Computed values

Ag5Cu4 (No. 157), neutral vacant silver site (Va_Ag) (next to 6 Ag and 6 Cu), 27-atom cell, Ag-rich by HSE06 hybrid DFT (remark: doubtful: it includes the strain energy of another functional's geometry) => formation energy 0.70 eV
Ge3In2N8Zn3 (No. 35) by HSEsol => N(E) within ~0.4 eV of EF 0.020 states/eV per atom
AlO6Sr2Ti (No. 225), barium incorporated on the strontium sublattice (Ba_Sr), 1 in 8 by v2-sregTM => N(E) within ~0.4 eV of EF 0.483 states/eV per atom
Ba2Cu2Se5Th (No. 12), (010)-oriented surface, 8.4 Å film by r2SCAN meta-GGA => electron affinity χ 2.94 eV